First-principles data

Crystal & Case & Method & Remark & Stored defect energy after relaxation (35.7 eV PKA) [eV] \\
\hline
WS$_2$ (tungsten sulfide) & lattice W atom given an initial recoil energy, 2H polytype, coordinated by 6 S, 150-atom supercell, T = 0 K, r2SCAN+rVV10 lattice parameters, recoil direction about 3° from [$\bar{1}$010] and 38° from the direction to a bonded neighbor, impact parameter 1.5 Å with the S atom 1.9 Å ahead & r2SCAN molecular dynamics & not checked against measurements & 10.10 \\